Crystal; Symmetry; System; Method; Remark; Result
α-quartz SiO2; P3221; interstitial N, in the growth that favours it most, with chemical potentials relative to the elements of -1.03 eV for N; r2SCAN with HSE06 band edges; "a lower state may be missing; an unsure finite-size correction; not checked against measurements"; "formation energy at the VBM for charge state +3 1.85 eV; formation energy at the VBM for charge state -3 22.98 eV"
beta-Si3N4; -; O_N, at the 2c position, 3 × Si at ⟨d⟩ = 1.73 Å; HSE06; -; "minimum O–Si interatomic distance in charge state -1 1.63 Å; magnitude of the O displacement from its lattice site for defect charge -1 0.21 Å"